Calculated properties

## magnesium titanium oxide (Mg2Ti3O8) (space group C2/m)
r2SCANh results
calculated energy gap: 3.90 eV

## HfZrRh2Sb2 (space group P-4m2), (110) surface
DFT (r2SCAN) results
γ_surf: 1.81 J m-2